PBEsol predicts that Mg6In2Ga in Immm, No. 71 has an electronic density of states near the Fermi level (within about 0.4 eV) of 0.361 states/eV per atom and an alloy formation enthalpy from the I4/mmm parent compounds Mg8Ga and In8Ga of -80.57 meV/atom. LDA gives the (11-20) RbLiGeF6 surface in P312, No. 149 (film thickness 5.2 Å) an EA of 3.3 eV. r2SCAN predicts that Li incorporated on the Pd sublattice in Pt5Pd in P4/mmm, No. 123 (substituted fraction x = 1/4) has a unit cell dimension a of 2.764 angstrom, a lattice constant c of 11.87 angstrom, a mean distance between the dopant and its 12 nearest neighbours of 2.754 angstrom and a per-atom volume change ΔV/V0 of -0.734 %. MACE-MPA-0 (machine-learned potential) predicts that the (0 1 0) Sc2Mn2Ga2C surface in C2/m, No. 12 (film thickness 6.6 Å) has an E_surf of 1.7 J/m2. r2SCAN gives K incorporated on the Ca sublattice in orthorhombic CaGe2O5 (substituted fraction x = 1/4) (remark: doubtful) a calculated maximum gap around the Fermi energy of 2.328 eV. rev-vdW-DF2 predicts that Zr2Pt4S6AsSe5 in Cm, No. 8 (far configuration) has an electronic density of states near the Fermi level (within about 0.4 eV) of 0.213 states/eV per atom. r2SCAN+SOC predicts that the (11-20) surface of Ru2RhCoAl4 in R3m (4.2 Å film) has a total magnetic moment per atom of 0.3 μB/atom. PBEsol predicts that Hf6NO in R-3, No. 148 has an electronic density of states near the Fermi level (within about 0.2 eV) of 0.501 states/eV per atom, a polycrystalline shear modulus in the Voigt-Reuss-Hill approximation of 85.83 GPa, a VRH-averaged elastic modulus E of 218.2 GPa, an elastic constant C11 of 266.8 GPa, an elastic constant C12 of 106.8 GPa and an elastic constant C13 of 105.8 GPa.